Computed values

formula & symmetry & theory & net magnetic moment [μB/atom] \\
\hline
LiPd$_2$GaO$_6$ & C2/c & r2SCAN & 0.00 \\